Within DFT-r2SCAN, Ca2CoNi3 [C2/m] is found to have a density of states within about 0.4 eV of the Fermi level of 0.726 states/eV per atom and a largest spin moment on one atom of 1.782 μB. Within DFT-r2SCAN, MoWSi4 [P4/nmm] (+1% biaxial strain in the (001) plane) is found to have a density of states within about 0.4 eV of the Fermi level of 0.091 states/eV per atom, an energy relative to the unstrained cell of 4.182 meV/atom and a mean in-plane stress, positive in tension of 5.009 GPa. Cr2Pd3Pt3 [Fmmm] (FM state) was studied in DFT-PBEsol, where its density of states within about 0.4 eV of the Fermi level equals 1.141 states/eV per atom, its spin polarisation near the Fermi level equals 56.48 % and its largest spin moment on one atom equals 2.684 μB. Ni8Zr5Ti3 [I4/mmm] was studied in DFT-r2SCAN, where its density of states within about 0.4 eV of the Fermi level equals 1.062 states/eV per atom. La4SbS7 [P-4m2] was studied in DFT-r2SCAN, where its density of states within about 0.4 eV of the Fermi level equals 0.203 states/eV per atom. Within BLYP, Sc4CSeS2 [P-1] is found to have a density of states within about 0.4 eV of the Fermi level of 0.351 states/eV per atom. Within DFT-PBEsol, VZr5C6 [C2/m] is found to have a density of states within about 0.4 eV of the Fermi level of 0.283 states/eV per atom. Within LAK, Ni8AgAu3 [P-6m2] is found to have a density of states within about 0.4 eV of the Fermi level of 0.962 states/eV per atom, a spin polarisation near the Fermi level of -70.41 % and a largest spin moment on one atom of 1.004 μB. V3Se4 [P-1] (+1.5% uniaxial strain along [001]) was studied in DFT-PBEsol, where its density of states within about 0.4 eV of the Fermi level equals 0.654 states/eV per atom, its largest spin moment on one atom equals 1.559 μB, its energy relative to the unstrained cell equals 1.840 meV/atom and its uniaxial stress, positive in tension equals 2.150 GPa. BaSrMg5Ag5 [Pmmm] was studied in DFT-PBEsol, where its density of states within about 0.4 eV of the Fermi level equals 0.513 states/eV per atom. dimagnesium germanide [Pnma] (-1.6% isotropic strain within the (001) plane) was studied in DFT-r2SCAN, where its density of states within about 0.4 eV of the Fermi level equals 0.155 states/eV per atom, its energy relative to the unstrained cell equals 4.373 meV/atom and its mean in-plane stress, positive in tension equals -2.169 GPa. V2MoSe6 [P-1] (P-1 atomic arrangement) was studied in HSE06+D3(BJ), where its density of states within about 0.4 eV of the Fermi level equals 0.283 states/eV per atom. Within DFT-r2SCAN, TaTi3SiC2 [Cmcm] is found to have a density of states within about 0.4 eV of the Fermi level of 0.386 states/eV per atom. niobium(IV) oxide [P6_3/mmc] was studied in r2SCAN+D3(BJ), where its density of states within about 0.4 eV of the Fermi level equals 0.661 states/eV per atom. Within TASK, CuV3O8 [C2/m] is found to have a density of states within about 0.4 eV of the Fermi level of 0.322 states/eV per atom, a spin polarisation near the Fermi level of 33.79 % and a largest spin moment on one atom of 0.838 μB. Within DFT-HSE06, silver indium ditelluride [Amm2] is found to have a density of states within about 0.4 eV of the Fermi level of 0.104 states/eV per atom. Within DFT-HSE06, TaIrP [Pnma] is found to have a density of states within about 0.4 eV of the Fermi level of 0.498 states/eV per atom. LiScPdGe [P-43m] was studied in AM05, where its density of states within about 0.4 eV of the Fermi level equals 0.472 states/eV per atom. Ta4TiSSe9 [R3m] was studied in r2SCAN+rVV10, where its density of states within about 0.4 eV of the Fermi level equals 0.585 states/eV per atom. Sc2Ni9Ga [P4/mmm] (+2.4% equibiaxial strain in (001), other strain components zero) was studied in DFT-PBEsol (remark: doubtful: the run may have ended in a false, metastable or unconverged electronic or spin state), where its density of states within about 0.4 eV of the Fermi level equals 1.148 states/eV per atom, its largest spin moment on one atom equals 0.000 μB, its energy relative to the unstrained cell equals 16.35 meV/atom and its mean in-plane stress, positive in tension equals 7.972 GPa. NbPdSi [Pnma] was studied in rMGGAC, where its density of states within about 0.4 eV of the Fermi level equals 0.529 states/eV per atom. Within mTASK, TaNbPd6 [P21/m] (at 8 GPa) is found to have a density of states within about 0.4 eV of the Fermi level of 0.466 states/eV per atom. Within MS2, Zr4Ag3Pt5Sn4 [P-43m] is found to have a density of states within about 0.4 eV of the Fermi level of 0.383 states/eV per atom. Within DFT-PBEsol, Zr6FeCd5 [Immm] is found to have a density of states within about 0.4 eV of the Fermi level of 0.796 states/eV per atom. Within DFT-PBEsol, MnAl [Pm-3m] (spins up-up-down-down) is found to have a density of states within about 0.4 eV of the Fermi level of 1.041 states/eV per atom, a largest spin moment on one atom of 1.777 μB and an energy relative to the parallel start of 87.37 meV per Mn atom. Experimentally, MnAl (τ, P4/mmm) has an ordered moment of 1.94 μB (for Mn). Within r2SCAN+rVV10, La12NiAuIn4 [P-62m] is found to have a density of states within about 0.4 eV of the Fermi level of 1.071 states/eV per atom. Within rMGGAC, NbMoSe5 [P2_1/m] is found to have a density of states within about 0.4 eV of the Fermi level of 0.206 states/eV per atom. TaCo [Pmma] was studied in SCAN+rVV10, where its density of states within about 0.4 eV of the Fermi level equals 0.876 states/eV per atom. Sc4PAsBi2 [P2/m] (46% unlike-species pairs, P2/m ordering) was studied in DFT (LDA), where its density of states within about 0.4 eV of the Fermi level equals 0.340 states/eV per atom. Within optPBE-vdW, VPtAl [P6_3/mmc] (non-spin-polarized) is found to have a density of states within about 0.4 eV of the Fermi level of 1.141 states/eV per atom and an energy relative to the ferromagnetic start of 2.78 meV per V atom. Within DFT-HSE06, Ti6NbAl5 [Cmmm] (+2.4% biaxial strain in the (010) plane) is found to have a density of states within about 0.4 eV of the Fermi level of 0.567 states/eV per atom, an energy relative to the unstrained cell of 14.29 meV/atom and a mean in-plane stress, positive in tension of 5.562 GPa. Within DFT-r2SCAN, KFeO3 [Pm-3m] (up-up-down magnetic order) is found to have a density of states within about 0.4 eV of the Fermi level of 0.461 states/eV per atom, a spin polarisation near the Fermi level of -28.71 %, a largest spin moment on one atom of 2.841 μB and an energy relative to the parallel start of 285.9 meV per Fe atom.